Computed values

- B5As3Sb2 in C2: DFT-r2SCAN CBM effective mass 0.29 m_0